Simulation summary

r2SCAN gives W in Im-3m, no. 229 (tensile loading in the [210] direction, uniaxial stress state) an initial modulus of elasticity of 432 GPa.
PBEsol gives the band of the bend of OH bonded to two Al (the 2nd highest in wavenumber of 3 such; 2 modes per cell) at the reacting site before the step O-H* + SiCl4 → O-SiCl3* + HCl on (0001)-oriented α-Al2O3 with a hydroxylated surface (15.3 bridging OH sites/nm²) (lateral cell size 1.4 nm²) (remark: not checked against measurements; less sure, as it couples to atoms that were held) an IR band intensity per simulation cell (electric field along the surface normal) of 5.7 km/mol.
r2SCAN on r2SCAN+rVV10 geometries gives a surface Ti atom (bonded to 8 Si, and to Cl and Ta of the adsorbate; level with the adsorbate-free surface's top heavy atom; one of 2 alike) beside intact adsorbed TaCl5 on clean C54-TiSi2(001) (adsorption density 0.64 nm⁻²) (remark: the thin slab distorts; the surface is metastable, as it has a lower form; at best metastable, as a reacted form is lower) a ground-state q_Bader(Ti) of 1.34 e and a net Bader charge of the core-ionized titanium atom, core-hole charge included of 0.93 e.
r2SCAN on r2SCAN+rVV10 geometries gives a surface Hf atom (bonded to 6 O, and to F of the adsorbate; 2.0 Å below the adsorbate-free surface's top heavy atom) beside reacted HF (split into F (on Hf) and H (on O)) on hydroxyl-covered monoclinic HfO2(-111) with OH densities of 2.3 nm⁻² (terminal) and 2.3 nm⁻² (bridging) (adsorption density 0.76 nm⁻²) (remark: other products may be lower) a ground-state q_Bader(Hf) of 2.67 e and a net Bader charge of the core-ionized hafnium atom, core-hole charge included of 2.83 e.
PBEsol ΔSCF on r2SCAN geometries gives F at the O position adjacent to Al at the Si position in low quartz (SiO2) (charge 0, atom: Al with 3 O at 1.68 to 1.70 Å and 1 F at 1.89 Å, part of the defect) (remark: such values missed their lab check, which had only other elements) an Al 2p core-level shift with respect to Al_Si in the -1 charge state of 2.09 eV.
rev-vdW-DF2 gives Mo(PhEt)2 adsorbed on Mo(110) precovered with 0.6 PhEt per nm² (1.75 nm² cell, PhEt: ethylbenzene) a shortest adsorbate-to-substrate C–Mo bond distance of 2.26 Å, a longest C-C bond length in the adsorbate of 1.53 Å and a longest Mo-C bond length in the adsorbate of 2.46 Å.
r2SCAN predicts that centrosymmetric orthorhombic (Pbcn) HfO2 with Er dopants on 6.25% of the metal sites and dopant-compensating vacancies on 1.56% of the O sites (fully relaxed, single Hf30Er2O63 SQS) (remark: not checked against measurements) has a total energy difference with respect to the polar Pca2_1 polymorph of 50.0 meV per formula unit.
transition-state theory on ωB97M-V//r2SCAN+rVV10 predicts that the reaction Ru(tmm)(CO)3 → Ru(tmm)(CO)2* + CO (Ru(tmm)(CO)3 = tricarbonyl(trimethylenemethane)ruthenium) at a full inhibitor layer of butylamine (bound by BuNH2 → C4H11N*; 1.7 per nm²), less one molecule per cell, on a-Si3N4 surface bearing 4.3 NH2 groups and 4.3 NH groups per nm² (1.16 nm² supercell, gas pressure 10 Pa) (remark: not checked against measurements; its edge-sharing tetrahedra may be unusually reactive; one patch of a glass that a learned potential made; other bonds change too; the slab has a lower form; with estimated vibrations) has an Ea,des of the gaseous product at 250 °C (Arrhenius) of 0.18 eV and a 250 °C desorption rate constant of the gaseous product, as log10(k/s⁻¹) of 12.5.
B3LYP-D4/C-PCM with no outer waters gives aqueous-phase C5H2F6O2 (singlet, closed by a hydrogen bond from an acidic OH to another of its oxygens, protonated at carbonyl O; ligand, in any protonation state: hexafluoroacetylacetonate) an oxygen–hydrogen bond length for the most positive hydrogen of 0.996 Å and a vibrational zero-point energy of 199.4 kJ mol⁻¹.
scalar-relativistic r2SCAN predicts that a two-atom system of uncharged S and Ga in free space (lowest state found, a positive value means Ga is the positive end of the dipole) has a μ at 1.8 Å separation of 2.37 D and a μ at 2 Å separation of 3.00 D.
r2SCAN+rVV10 predicts that an unsupported 16-cation-layer Hf0.5Zr0.5O2 (100) slab cleaved from the tetragonal P42/nmc phase (clean slab, Hf and Zr on alternating planes, indexed to a 3.6 × 3.6 × 5.2 Å bulk cell) (remark: not checked against measurements; the k-mesh can miss a band edge) has an average ionization potential of the two surfaces of 5.87 eV, a mean of the top- and bottom-surface EAs of 1.89 eV and a calculated Eg (counting any surface states) of 3.98 eV.
HSE06 on r2SCAN+rVV10 geometries gives Ce-doped polar orthorhombic HfO2 (Pca2₁) with Ce on 6.25% of cation sites (εxx = εyy = +3% referred to the polar phase's (111) plane, this phase's own lowest-energy orientation, one SQS realization, Hf30Ce2O64) (remark: not checked against measurements) a calculated Eg (counting any defect levels) of 3.89 eV.